Within r2SCAN, a Zn atom (neighbours O at 1.99, 2.04, 2.08, 2.10 and 2.11 Å; H at 1.85 Å; nearest metal Ga at 2.98 Å; 1.85 Å from the defect) at interstitial H (charge 0; as H on metal; nearest metals Zn at 1.9 Å, Zn at 1.9 Å, In at 2.8 Å, In at 3.0 Å and Ga at 3.2 Å) in amorphous In-Ga-Zn-O (In:Ga:Zn = 2:3:1) (remark: a learned potential made the glass; the isotropic part lacks core polarization; this form is never the stable one in HSE06) is found to have a ⁶⁷Zn Fermi contact coupling constant of -42.1 MHz, a smallest-magnitude principal value of the ⁶⁷Zn hyperfine tensor of -23.7 MHz, a ⁶⁷Zn HFC tensor principal value of intermediate magnitude of -50.4 MHz and a principal ⁶⁷Zn HFCC (largest in magnitude) of -52.1 MHz.
Within r2SCAN, a Zn atom (neighbours O at 1.86, 1.98 and 2.05 Å; nearest metal Ga at 2.76 Å; 1.9 Å from the defect) at an O vacancy (charge +1; the missing O was bonded to 2 Ga and 1 Zn; nearest metals Ga at 1.7 Å, Zn at 1.9 Å, In at 2.8 Å, Ga at 2.8 Å and In at 3.4 Å) in amorphous-phase InGaZnO4 (remark: not checked against measurements; a learned potential made the glass; the isotropic part lacks core polarization; this form is never the stable one in HSE06) is found to have a ⁶⁷Zn Fermi contact coupling constant of 118 MHz, a smallest-magnitude principal value of the ⁶⁷Zn hyperfine tensor of 105 MHz, a ⁶⁷Zn HFC tensor principal value of intermediate magnitude of 112 MHz and a principal ⁶⁷Zn HFCC (largest in magnitude) of 137 MHz.
Within HSE06 on r2SCAN geometries, a Zn atom (neighbours O at 1.93, 1.95 and 2.00 Å; H at 1.69 Å; nearest metal Zn at 3.02 Å; 1.69 Å from the defect) at interstitial H (charge 0; as H on metal; nearest metals Zn at 1.6 Å, Zn at 1.7 Å, Ga at 2.6 Å, Zn at 2.7 Å and Zn at 2.9 Å) in non-crystalline Ga-Zn oxide of metal composition Ga:Zn = 1:2 (remark: a learned potential made the glass; the structure isn't a minimum in HSE06; the isotropic part lacks core polarization; this form is never the stable one in HSE06) is found to have a ⁶⁷Zn Fermi contact coupling constant of -24.5 MHz, a smallest-magnitude principal value of the ⁶⁷Zn hyperfine tensor of -13.2 MHz, a ⁶⁷Zn HFC tensor principal value of intermediate magnitude of -27.4 MHz and a principal ⁶⁷Zn HFCC (largest in magnitude) of -33.0 MHz.
Within LAK on r2SCAN geometries, a Zn atom (neighbours O at 1.93, 2.01, 2.14 and 2.18 Å; nearest metal Zn at 2.96 Å; 2.03 Å from the defect) at an O vacancy (charge +1; the missing O was bonded to 4 Zn; nearest metals Zn at 2.0 Å, Zn at 2.0 Å, Zn at 2.1 Å, Zn at 2.2 Å and Zn at 2.8 Å) in non-crystalline Ga-Zn oxide of metal composition Ga:Zn = 1:5 (remark: not checked against measurements; a learned potential made the glass; it may ionize in a larger cell; the isotropic part lacks core polarization; this form is never the stable one in HSE06) is found to have a ⁶⁷Zn Fermi contact coupling constant of 13.0 MHz, a smallest-magnitude principal value of the ⁶⁷Zn hyperfine tensor of 10.3 MHz, a ⁶⁷Zn HFC tensor principal value of intermediate magnitude of 12.2 MHz and a principal ⁶⁷Zn HFCC (largest in magnitude) of 16.6 MHz.